Computed values

monoclinic HfO$_2$, Ir in an interstitial position (Ir$_{i}$), net spin moment: 1 μB for charge 0, 0 μB for charge -1, metastable defect configuration for charge -1 by HSE06 (remark: one charge is never the lowest (negative U); the host also self-traps holes; such energies were too low in their lab check) => vertical luminescence energy for valence-band hole capture, initial defect charge -1 2.72 eV, E$_{opt}$ (vertical), hole photoionization to the valence band from charge 0 5.37 eV